Calculated properties

crystal  symmetry  case  theory  result
KZnP  P63/mmc  -  r²SCAN+rVV10  maximum Brillouin figure of merit n⁷p²/(ρv) 165 10⁻⁹ m² s/kg; orientation-averaged dn/dp -2.81 10⁻³ per GPa; stress-optical constant C_max 18.08 per TPa; maximum M_2 (longitudinal acoustic mode) 17.63 10⁻¹⁵ s³/kg
Li2CaTeBr2  I4/mmm  -  a learned potential, on a structure that the potential relaxed and DFT didn't  V_MLIP (MLIP-relaxed geometry, not DFT-relaxed) 25.70 Å3/atom; ΔE_f with both energy and relaxation from an ML potential instead of DFT -1.757 eV/atom; ML-potential decomposition energy (negative if stable, structure relaxed by the potential and not by DFT) 73 meV/atom
Ca2NI  P63/mmc, hexagonal  -  r²SCAN  total magnetic moment per atom 0.00 Bohr magnetons per atom
Mg2AgZn3  P63/mmc  -  r²SCAN  mean atomic volume 16.6 Å3/atom
GaSr2SbO6  R-3, rhombohedral  -  a calculation of effective masses (r²SCAN on HSE06's structure, without spin-orbit coupling)  smallest principal effective mass of holes 1.76 m_e; largest principal effective mass of holes 1.79 m_e; energy separation between the highest and second-highest valence bands at the VBM k-point 0.88 eV; minimum same-k energy spacing from the lowest conduction band to the next near the conduction band minimum in r²SCAN 4.17 eV; smallest separation ΔE_min to the next band for near-edge hole states 0.00 eV
AuCdPb2O6  Cmmm, orthorhombic  -  GGA-PBEsol  total magnetic moment per atom 0.00 Bohr magnetons per atom
Al2Ge2O7  C2/m, monoclinic  -  HSE  calculated E_g^dir 5.48 eV; density 4.84 g/cm³; signed distance to the hull of all other phases (positive above) 111 meV/atom
Ga3MgLiAs4  P63mc, hexagonal  -  the Wannier-Mott model (on r²SCAN's masses and permittivity)  Wannier-Mott exciton radius 88.9 Å; exciton binding energy E_b (Wannier–Mott model) 0.008 eV
ReV2LiO9  P4/n, tetragonal  compare: mixture  RPBE  GGA-RPBE energy gap 0.97 eV
LaLi3SbP  P2/m, monoclinic  -  derived from G0W0 from r²SCAN  calculated G₀W₀ gap 0.56 eV
lead bromide iodide  Pmmn, orthorhombic  -  the learned potential PET-MAD, at its own relaxed structure and not DFT's  MLIP-relaxed volume 42.10 Å3/atom; formation energy (MLIP relaxation, no DFT) -0.882 eV/atom; distance to the convex hull for the structure optimised solely with a machine-learnt potential 39 meV/atom
Li2ZnGeO4  I-4m2  -  HSE  calculated E_g^dir 4.96 eV